DFT results

Compound  Method  Remark  Result
body-centered cubic Mo (100) on top of tetragonal Ca$_{4}$As$_{2}$O (001)  r²SCAN+rVV10  this method failed a lab check: work of separation  work of separation 2.07 J/m²
wolframite-type ZnWO$_{4}$ (010) on top of trigonal SiO$_{2}$ (01-11)  r²SCAN+rVV10  -  work of separation 0.64 J/m²; shortest distance across 1.66 Å; interface dipole -0.79 eV